First-principles data

When GaVMo3S8 in No. 160 is calculated with HSE06 hybrid DFT, the theoretical VBM–CBM gap is 0.67 eV. We ran r2SCAN meta-GGA on SmZrF7 in No. 14 and found that its bulk modulus B is 46 GPa. When Na3TlCl6 in No. 163 is calculated with r2SCAN+rVV10, the theoretical Eg (direct) is 3.00 eV and the theoretical Eg (with SOC) is 2.98 eV. When Tl2USb2S6 in P-1 is calculated with r2SCAN+rVV10, the electron DOS effective mass is 11 m₀, the NC (300 K) is 9.4e+20 cm^-3, the CB1–CB2 separation within the CBM spin channel is 0.10 eV, the hole eff. mass is 23 m₀, the density-of-states mass md* for holes is 13 m₀ and the hole effective density of states (Nv) at 300 K is 1.1e+21 cm^-3. We ran r2SCAN+rVV10 shifted to the HSE06 gap on Sc2S2IBr in No. 25 and found that its RI (long-wavelength limit) is 2.34, its electronic contribution to the dielectric constant is 5.46, its real part of the complex refractive index at 589 nm is 2.51, its long-wavelength Δn is 0.139, its Δn(589 nm) is 0.203 and its direct absorption onset at α = 1 μm⁻¹ is 2.86 eV. We ran r2SCAN meta-GGA on Sr3Ag4Ge4 in No. 71 and found that its per-atom electron population of the occupied Ag(4d) states is 9.8, its barycentre of the filled part of the Ag 4d band referenced to the Fermi energy is -5.08 eV, its per-atom electron population of the occupied Ge(4s) states is 1.6, its barycentre of the filled part of the Ge 4s band referenced to the Fermi energy is -8.40 eV, its per-atom electron population of the occupied Ge(4p) states is 3.6 and its barycentre of the filled part of the Ge 4p band referenced to the Fermi energy is -2.22 eV. When Pb3V2O8 in No. 166 is calculated with r2SCAN meta-GGA, the Vzz at the V nucleus is -0.55 ×10²¹ V/m², the η of the EFG at V is 0.00, the V NQCC (absolute value) is 0.693 MHz and the highest-frequency V NQR line is 0.149 MHz. When Li2CeSbS4 in No. 74 is calculated with r2SCAN shifted to the HSE06 gap, the RI (long-wavelength limit) is 2.51, the electronic contribution to the dielectric constant is 6.29, the real part of the complex refractive index at 589 nm is 2.64, the long-wavelength Δn is 0.032, the Δn(589 nm) is 0.046 and the direct absorption onset at α = 1 μm⁻¹ is 2.62 eV. When the 121Sb Mössbauer spectrum of Zr4C2SbTe in P-6m2 is calculated with r2SCAN meta-GGA, the chemical isomer shift of antimony with respect to InSb is 0.48 mm/s, the antimony nuclear quadrupole coupling e²Qq is 7.91 mm/s, the Vzz at the Sb nucleus is -18.0 ×10²¹ V/m² and the η of the EFG at Sb is 0.00. When C10H10MnN4O10 in P21/c is calculated with r2SCAN+rVV10, the volume per atom is 9.4 A^3/atom. We ran r2SCAN meta-GGA on Mn4Ir2GaSi in P-4m2 and found that its bulk modulus B is 165 GPa. When Mg2RhAu6 in C2/m is calculated with r2SCAN meta-GGA, the electronic density of states at the Fermi level N(EF) is 0.35 per eV per atom. We ran r2SCAN+rVV10 shifted to the HSE06 gap on C2H2CdIN3S in No. 60 and found that its a-axis refractive index at 589 nm is 1.97, its n (E ∥ b, λ = 589 nm) is 2.13 and its RI at 589 nm (along c) is 1.97. We ran HSE06 hybrid DFT on Cs2Ga6Ge3S14 in P-3m1 and found that its theoretical VBM–CBM gap is 2.37 eV. When ScTa3Mn8 in No. 8 is calculated with r2SCAN meta-GGA, the volume per atom is 14.7 A^3/atom. We ran r2SCAN meta-GGA on Ti4MoGa3 in No. 139 and found that its per-atom electron population of the occupied Ga(4p) states is 2.5 and its barycentre of the filled part of the Ga 4p band referenced to the Fermi energy is -3.22 eV.